DFT results

[hybrid DFT (HSE06)] Ga6PAs4Sb [Cm], neutral arsenic-on-gallium antisite defect (As_Ga) (site 6 of 6), 36 atoms per supercell, pure elements as reference (remark: doubtful: it includes the strain energy of another functional's geometry): defect formation energy = 2.4 eV
[hybrid DFT (HSE06)] KNa2Sb (110) [Fm-3m], slab thickness = 5.4 Å: electron affinity = 2.0 eV; vs experiment: KNa2Sb (cubic, Fm-3m): electron affinity = 1 eV (p-type)
[SevenNet-l3i5 (machine-learned potential)] YScAlN3 [P3m1], neutral yttrium vacancy (V_Y) (site 2 of 2), 48 atoms per supercell, pure elements as reference: defect formation energy = 6.3 eV
[DFT (PBEsol)] La3Si2N3O4 [I-4m2], neutral copper interstitial (Cu_i), 60 atoms per supercell, pure elements as reference: defect formation energy = 5.1 eV
[DFT (r2SCAN)] yttrium orthoaluminate (001) [Pnma], slab thickness = 7.7 Å: ionization energy = 6.5 eV
[SCAN+rVV10] CdHgS2 [P-4m2], (100) surface, 18.6 Å film: ionization energy = 5.9 eV
[DFT (PBEsol)] InYZn [P-62m]: energy of formation = -0.5 eV/atom
[DFT (r2SCAN)] Hf3In5 [Cmmm]: volume = 22 Å³/atom